First-principles data

| Crystal | Symmetry | Case | Functional | Result |
|---|---|---|---|---|
| NbW2S5Te | Cm | -1% biaxial strain in the (010) plane | rev-vdW-DF2 | volume 19.3 Å³ per atom |
| Ti4WMn5 | P4/mmm | - | WC | magnetic moment 0.16 μB per atom |